Formula  Space group  System  Method  Result
ordered InSb0.25P0.75  P-43m  in the unit cell of In4SbAs3  r2SCAN+D3(BJ)-ATM  vL (polycrystal) 4.141 km/s; vt (polycrystal) 2.459 km/s; θD from the mean sound velocity 261.6 K
GeSi3  R3m  +3% biaxial strain in the (0001) plane  GFN1-xTB (tight binding)  minimum optical phonon frequency ω_min at the Γ point (imaginary modes negative) 80.10 1/cm